Cr$_{4}$AgZnSe$_{8}$ (#119), bismuth incorporated on the selenium sublattice (next to 1 Ag and 3 Cr), 1 in 16 by HISS => total magnetic moment per cell 25.01 μB, maximum local spin moment 3.351 μB
MgTe (R3m), In substituting for Mg (site 1 of 3), 1 in 21 by r2SCAN+D4 => total magnetic moment per cell 1 μB, maximum local spin moment 0.251 μB
Tl$_{3}$AsS$_{3}$ (#160), tin incorporated on the arsenic sublattice, under +1.6% of biaxial strain in the (0001) plane, 1 in 4 by PBEsol => total magnetic moment per cell 0.999 μB, maximum local spin moment 0.200 μB
cubic aluminum monophosphide, vanadium incorporated on the aluminum sublattice, 1 in 27 by r²SCAN => total magnetic moment per cell 2 μB, maximum local spin moment 1.804 μB
Rb$_{2}$CuAuCl$_{2}$Br$_{4}$ (#139), sulfur incorporated on the bromine sublattice, 1 in 12 by r²SCAN => total magnetic moment per cell 1 μB, maximum local spin moment 0.448 μB
Si (elemental silicon), molybdenum substitutional, 1 in 54 by LDA (remark: doubtful: the moment doesn't fit the electron count, so bands are partly filled on this k-mesh) => total magnetic moment per cell 1.251 μB, maximum local spin moment 0.854 μB
MgAuF$_{5}$ (#2), neutral vacant fluorine site (site 1 of 3), 28-atom cell by PBEsol => total magnetic moment per cell 1 μB, maximum local spin moment 0.507 μB
MgHgZn$_{2}$Te$_{4}$ (#160), neutral vacant zinc site (site 2 of 2), 32-atom cell by r²SCAN (remark: doubtful: the moment doesn't fit the electron count, so bands are partly filled on this k-mesh) => total magnetic moment per cell 0.741 μB, maximum local spin moment 0.112 μB
MnBi$_{2}$Te$_{4}$ (#2), neutral vacant manganese site (site 2 of 2), 28-atom cell by r²SCAN (remark: not the ground state) => total magnetic moment per cell 13 μB, maximum local spin moment 4.481 μB
RbYTl$_{2}$Cl$_{6}$ (#146), neutral vacant chlorine site (site 2 of 2), 30-atom cell by WC (remark: doubtful: the run may have ended in a false, metastable or unconverged electronic or spin state) => total magnetic moment per cell 0.001 μB, maximum local spin moment 0.000 μB
Ga$_{4}$Al$_{3}$N$_{3}$P$_{4}$ (#8), neutral vacant nitrogen site (next to 1 Al and 3 Ga), 42-atom cell by r²SCAN (remark: doubtful) => total magnetic moment per cell 0.366 μB, maximum local spin moment 0.030 μB
stannite-type Cu$_{2}$CdSiTe$_{4}$, iron incorporated on the copper sublattice, 1 in 8 by PBEsol+SOC => total magnetic moment per cell 3.075 μB, maximum local spin moment 2.692 μB, magnitude of the largest atomic orbital magnetic moment 0.122 μB
Pb$_{3}$O$_{4}$ (trilead tetraoxide) (#55), phosphorus incorporated on the oxygen sublattice (3-fold site), 1 in 16 by r2SCAN+rVV10 (remark: doubtful: the moment doesn't fit the electron count, so bands are partly filled on this k-mesh) => total magnetic moment per cell 0.875 μB, maximum local spin moment 0.291 μB
rhombohedral ScCuO$_{2}$, iron incorporated on the copper sublattice, 1 in 7 by PBEsol => total magnetic moment per cell 3 μB, maximum local spin moment 2.646 μB
K$_{3}$B$_{6}$O$_{10}$Cl (KBOC) (#160), neutral vacant boron site (3-fold site), 60-atom cell by mTASK => total magnetic moment per cell 1 μB, maximum local spin moment 0.766 μB
MgAl$_{2}$O$_{4}$ (magnesium aluminium oxide) (#141), hydrogen incorporated on the oxygen sublattice, 1 in 16 by LAK => total magnetic moment per cell 1 μB, maximum local spin moment 0.107 μB